Simulation summary

When MgV2S6 in C2/m ((001) biaxial strain, ε = -1.5%) is calculated with PET-OMAD-S (machine-learned potential), the energy relative to the unstrained cell is 1.945 meV/atom and the mean in-plane stress, positive in tension is -0.839 GPa. When NaSnH in P2_1/m is calculated with HSE06, the energy of formation is -0.11 eV/atom.